Simulation summary

crystal, case, method, remark, result
clean (110) surface of molybdenum, "band of the umbrella of CH3 bonded to Si (one mode per cell) at the reacting site before the step F* + SiMe3* → SiMe3F (earlier: SiMe3F dissociates at its bond to F), cell area 1.1 nm²", r2SCAN+rVV10, not checked against measurements, infrared intensity per cell for polarization perpendicular to the surface 2.1 km/mol
amorphous oxide of In and Zn in the atomic ratio 1:1, "O atom (neighbours Zn at 1.90 Å (which has 4 O), Zn at 1.96 Å (3 O), In at 2.05 Å (6 O), Zn at 2.29 Å (4 O); 2.52 Å from the defect) at an O vacancy with one H 2.3 Å away (charge -1; as H on metal; the missing O was bonded to 1 In and 3 Zn; the metals nearest to the vacant site are In at 1.9 Å, Zn at 2.0 Å, Zn at 2.2 Å, Zn at 2.2 Å and In at 3.0 Å)", r2SCAN meta-GGA, "not checked against measurements; a learned potential made the glass; it may ionize in a larger cell; metals trap two of the electrons, and in HSE06 such forms are almost never as stable as charge +1; without the cell's charged background, about 0.2 eV higher per unit of positive charge; with the core hole its sign may differ", "initial-state chemical shift of the O 1s binding energy from its mean in the defect-free film -0.34 eV; O 1s binding energy shift without final-state effects, relative to the same atom in the absence of the defect -0.84 eV"